| Formula | Symmetry | Case | Method | Remark | Result |
|---|---|---|---|---|---|
| sudovikovite (platinum(IV) selenide) | - | +0.5% strain applied along the [11-20] axis | HSE06+D3(BJ) | doubtful: it relaxed to a cell whose proportions differ from the given one's by over 8% | DOS within ~0.2 eV of E_F 0.180 states/eV per atom; mean magnitude of the group velocity on the Fermi surface 3.920 10⁵ m/s; strain energy 0.240 meV per atom; σ_uniaxial (tensile > 0) 0.763 GPa |
| Zr3Ge | No. 221 | cell parameters taken from Ti3Ge | r2SCAN+rVV10 | - | DOS within ~0.2 eV of E_F 0.891 states/eV per atom; mean magnitude of the group velocity on the Fermi surface 4.677 10⁵ m/s |